Simulation summary

amorphous In-Ga oxide (In:Ga = 1:5), metal with a share of the trapped electrons at interstitial H (charge -1; with two electrons trapped on metals); HSE06 on r²SCAN geometries (remark: such values missed their lab check; a learned potential made the glass; some sites may ionize in a larger cell; some sites aren't minima in HSE06; most sites include a lasting rearrangement of the glass; most sites are probably less stable than at charge +1); ⁷¹Ga nuclear quadrupole coupling constant C_Q (mean absolute value, 35 sites with Ga in that position) 24.9 MHz; magnitude of the weakest ⁷¹Ga NMR quadrupolar coupling C_Q among 35 such Ga sites 13.1 MHz; ⁷¹Ga nuclear quadrupole coupling constant C_Q (largest absolute value, 35 sites with Ga in that position) 40.3 MHz; 1σ spread of the ⁷¹Ga NQCC (C_Q, absolute value) across 35 Ga-occupied sites 6.5 MHz; average magnitude of ⁷¹Ga C_Q in GaO_3 environments (32 sites) 25.0 MHz; average magnitude of ⁷¹Ga C_Q in GaO_4 environments (3 sites) 23.7 MHz